Q: What does LAK + Boltzmann transport with a constant relaxation time give for rammelsbergite (nickel diarsenide) (Pnnm) (r2SCAN structure, axes c < a < b) (remark: the same calculation in r2SCAN missed its lab check on Hall coefficients for a constant mean free path; the mean Hall coefficient's sign depends on the scattering that is assumed)?
A: The normal Hall coefficient at 295 K (low field along a, negative for n-type conduction) is 3.82 ×10⁻¹⁰ m³/C, the low-field Hall coefficient R_0 for H ∥ b at T = 295 K is 2.08 ×10⁻¹⁰ m³/C, the low-field ordinary Hall coefficient R_H at 295 K for B ∥ c is -3.48 ×10⁻¹⁰ m³/C and the low-field ordinary Hall constant at 295 K, averaged over field directions (positive if hole-like) is 0.807 ×10⁻¹⁰ m³/C.